AuSc, (110)-oriented film, film thickness ~14 Å / HSE06 / density of states within about 0.2 eV of the Fermi level: 0.630 states/eV per atom
FeSi2 (iron disilicide) in No. 123, (110)-oriented surface, 7.6 Å thick film / HISS / density of states within about 0.2 eV of the Fermi level: 0.274 states/eV per atom